[DFT (PBEsol)] Zr8Fe4B in Fd-3m, cubic: calculated band gap = 0.0 eV